Simulation summary

Within MACE-MPA-0+D3(BJ) (machine-learned potential), Na3LiC2O6 (Cm) is found to have a highest phonon frequency at q = 0 for the cell used in the calculation of 1427 1/cm.
Within PET-MAD-S 1.6 (machine-learned potential), GaAlSbAs (R3m) is found to have a highest phonon frequency at q = 0 for the cell used in the calculation of 346.2 1/cm.
ZrSn2SiO8 (Cm) was studied in SevenNet-l3i5 (machine-learned potential), where its highest phonon frequency at q = 0 for the cell used in the calculation equals 1009 1/cm.
Within PBEsol, rock-salt ZnO (Fm-3m) is found to have a highest phonon frequency at q = 0 for the cell used in the calculation of 458.1 1/cm.